Calculated properties

We ran r²SCAN on O₂Zr [P4₂/nmc] (tetragonal structure, in shear on (010) along [100], other stresses relaxed) (remark: past the first instability in r2SCAN) and found that its smallest zirconium–oxygen separation at maximum stress between atoms that were neighbours at zero strain is 2 Å and its longest Zr-O distance at maximum stress among pairs that are neighbours in the undeformed lattice is 2.68 Å.